Computed values

Compound & Functional & Remark & Adatom–substrate atom exchange barrier [eV] \\
\hline
a single W adatom on Cu(100) with Ta in a quarter of its top layer & r2SCAN+rVV10 & not checked against measurements; a lower site may have been missed; the adatom is metastable, as it's lower once it enters or rearranges the surface; it may sink or react before it hops; the adatom is partly embedded, or the surface buckles under it; the added element's arrangement is assumed & 0.152 \\